formula; case; functional; remark; result
amorphous SiO2 with 4.1 OH per nm²; "reaction [C2H3O2]* + HfCp(OMe)3 → OMe* + [C2H3O2]Hf(C5H5)(OMe)2 (HfCp(OMe)3 = (cyclopentadienyl)trimethoxohafnium) at a full inhibitor layer of acetic acid (bound by AcOH + OH* → C2H3O2* + H2O; 3.4 per nm²), 1.45 nm² cell, gas at 10 Pa"; transition-state theory on HSE06-D3(BJ)//r2SCAN+rVV10; "not checked against measurements; one patch of a glass that a learned potential made; the slab has a lower form; with estimated vibrations"; "log10(net TOF / s⁻¹) at 150 °C, without competing reactions -7.0; log10(net TOF / s⁻¹) at 250 °C, without competing reactions -6.7; log10(net TOF / s⁻¹) at 350 °C, without competing reactions -6.4"
bare TiN(100) surface; reaction Hf(OiPr)4 → Hf(OiPr)3* + OiPr* (Hf(OiPr)4 = tetraisopropoxohafnium), 1.78 nm² cell, gas at 10 Pa; transition-state theory on rev-vdW-DF2//r2SCAN+rVV10; "this method missed its lab check on sticking probabilities; the product can fall back, so it assumes a further step that takes 1 s; with estimated vibrations"; "log10(net TOF / s⁻¹) at 150 °C, without competing reactions -14.5; log10(net TOF / s⁻¹) at 250 °C, without competing reactions -11.8; log10(net TOF / s⁻¹) at 350 °C, without competing reactions -10.0; log10(net TOF / s⁻¹) at 450 °C, without competing reactions -8.7"
amorphous Si3N4 surface with 4.3 NH2 nm⁻² and 4.3 NH nm⁻²; "reaction Ru(chd)(CO)3 → Ru(chd)(CO)2* + CO (Ru(chd)(CO)3 = tricarbonyl(1,3-cyclohexadiene)ruthenium) at a full inhibitor layer of acetylacetone (enol) (bound by Hacac + NH2* → C5H7O2* + NH3; 3.4 per nm²), 1.16 nm² cell, gas at 10 Pa"; transition-state theory on ωB97M-V//r2SCAN+rVV10; "not checked against measurements; from a constrained structure, not a true saddle; its edge-sharing tetrahedra may be unusually reactive; one patch of a glass that a learned potential made; the final products' energy is unknown; the slab has a lower form; with estimated vibrations"; "log10(net TOF / s⁻¹) at 150 °C, without competing reactions -57.2; log10(net TOF / s⁻¹) at 250 °C, without competing reactions -46.4; log10(net TOF / s⁻¹) at 350 °C, without competing reactions -39.1"
Cu(111) (clean surface); reaction FC6H4NH2 → C6H5FN* + H* (by N-H scission), 0.88 nm² cell, gas at 10 Pa; transition-state theory on optB88-vdW//r2SCAN+rVV10; "r2SCAN+rVV10 missed its lab check on sticking probabilities; assumes that the H is carried off"; "log10(net TOF / s⁻¹) at 150 °C, without competing reactions -6.9; log10(net TOF / s⁻¹) at 250 °C, without competing reactions -5.7; log10(net TOF / s⁻¹) at 350 °C, without competing reactions -4.8; log10(net TOF / s⁻¹) at 450 °C, without competing reactions -4.1"
amorphous HfO2 with 6.7 OH per 100 Å² of surface; "reaction O-H* + HfCp2Cl2 → O-Hf(C5H5)Cl2* + CpH (HfCp2Cl2 = dichlorobis(cyclopentadienyl)hafnium) at a full inhibitor layer of acetylacetone (enol) (bound by Hacac + OH* → C5H7O2* + H2O; 3.3 per nm²), less one molecule per cell,, 1.19 nm² cell, gas at 10 Pa"; transition-state theory on r2SCAN+rVV10; "not checked against measurements; from a constrained structure, not a true saddle; one patch of a glass that a learned potential made; with estimated vibrations"; "log10(net TOF / s⁻¹) at 150 °C, without competing reactions -25.6; log10(net TOF / s⁻¹) at 250 °C, without competing reactions -21.1; log10(net TOF / s⁻¹) at 350 °C, without competing reactions -18.1"
Ru(0001) (clean surface); "reaction HfCl4 → HfCl3* + Cl* at a full inhibitor layer of butanethiol (bound by BuSH → C4H9S* + ½ H2; 5.7 per nm²), 1.57 nm² cell, gas at 10 Pa"; transition-state theory on optB88-vdW//r2SCAN+rVV10; "not checked against measurements; from a constrained structure, not a true saddle; the inhibitors move aside, over an unknown barrier; the product can fall back, so it assumes a further step that takes 1 s; the top may be a constrained point on the way into the layer; with estimated vibrations"; "log10(net TOF / s⁻¹) at 150 °C, without competing reactions -27.0; log10(net TOF / s⁻¹) at 250 °C, without competing reactions -24.3; log10(net TOF / s⁻¹) at 350 °C, without competing reactions -22.5"
amorphous Al2O3 with 7.2 OH per 100 Å² of surface; reaction PH3 → PH2* + H*, 1.11 nm² cell, gas at 10 Pa; transition-state theory on r2SCAN+rVV10; "this method missed its lab check on sticking probabilities; includes a surface proton's move; one patch of a glass that a learned potential made; the product can fall back, so it assumes a further step that takes 1 s; the slab has a lower form; with estimated vibrations"; "log10(net TOF / s⁻¹) at 150 °C, without competing reactions -28.1; log10(net TOF / s⁻¹) at 250 °C, without competing reactions -24.8; log10(net TOF / s⁻¹) at 350 °C, without competing reactions -22.6; log10(net TOF / s⁻¹) at 450 °C, without competing reactions -20.9"
W(110) (clean surface); "reaction [C11H19O2]* + HfCl4 → Cl* + [C11H19O2]HfCl3* at a full inhibitor layer of 2,2,6,6-tetramethyl-3,5-heptanedione (enol) (bound by Hthd → C11H19O2* + ½ H2; 1.3 per nm²), 1.48 nm² cell, gas at 10 Pa"; transition-state theory on rev-vdW-DF2//r2SCAN+rVV10; "not checked against measurements; from a constrained structure, not a true saddle; the product can fall back, so it assumes a further step that takes 1 s; the top may be a constrained point on the way into the layer; with estimated vibrations"; "log10(net TOF / s⁻¹) at 150 °C, without competing reactions -19.6; log10(net TOF / s⁻¹) at 250 °C, without competing reactions -18.5; log10(net TOF / s⁻¹) at 350 °C, without competing reactions -17.8"